Simulation summary

- TaScLa₂O₇ (space group Imma): r²SCAN B/G 1.90, longitudinal sound velocity v_L 6.57 km/s, transverse elastic wave velocity v_t 3.65 km/s, mean sound speed 4.07 km/s, Θ_D 505 K, κ_L,min 1.3 W/(m·K)